Calculated properties

Compound & Symmetry & Functional & Lowest zone-center optical phonon frequency (negative if imaginary) [cm⁻¹] \\
\hline
TaNb2PO10 & Pm & MACE-MPA-0 (machine-learned potential) & -467.4 \\